Simulation summary

compound  symmetry  theory  rate of change of the band gap with pressure [meV/GPa]  calculated V(dE_g/dV) [eV]  calculated derivative of the smallest direct gap with respect to ln V [eV]  inverse volume compressibility [GPa]
Cd₂CsPb₂Rb₃  Pm  DFT-r2SCAN  24.4  -0.29  0.25  11.9